DFT results

Hf2V2C3 (space group R-3m, No. 166) / r²SCAN / strain at the best match to AlN(0001) that keeps its symmetry 0.8 % / smallest cell that fits AlN(0001) within 2% 8 Å² / strain at the best simple match to AlN(0001) that keeps its symmetry 0.8 % / strain at the best simple match to AlN(0001) 0.8 %